Calculated properties

β-silicon nitride, N-site Se (SeN), charge +2, spin 1/2, on the N site with 3 Si at a mean 1.73 Å, about C3h symmetry, nucleus: Se with 3 Si at 2.25 Å, part of the defect and with the most spin / HSE06 (remark: the isotropic part lacks core polarization; in a test radical the isotropic part was over 25% off the all-electron value) / principal value of A(⁷⁷Se) with the smallest absolute value: -184 MHz / ⁷⁷Se A-tensor principal component (middle by magnitude): -184 MHz / principal ⁷⁷Se hyperfine coupling constant (largest in magnitude): 811 MHz
monoclinic zirconia, O-site Se (SeO), charge +3, spin 1/2, on the O site with 3 Zr at a mean 2.09 Å, about C1 symmetry, nucleus: Se with 2 O at 1.90 to 2.04 Å and 4 Zr at 2.58 to 3.03 Å, part of the defect and with the most spin / HSE06 (remark: this charge is never the stable one; the isotropic part lacks core polarization; in a test radical the isotropic part was over 25% off the all-electron value) / principal value of A(⁷⁷Se) with the smallest absolute value: 574 MHz / ⁷⁷Se A-tensor principal component (middle by magnitude): 609 MHz / principal ⁷⁷Se hyperfine coupling constant (largest in magnitude): 1424 MHz